First-principles data

r2SCAN run on gallium nitride GaN, iron–vacancy complex (FeGa–VGa), net spin 6 μB at charge -2 and 5 μB at charge -3, in a metastable form at charge -3 (remark: the spin is unsure; a lower electronic state was found; from an extrapolated curve; such barriers missed their lab check, and real ones can be far lower) finished: classical capture barrier from the configuration-coordinate curves (hole capture at charge -3) = 2.27 eV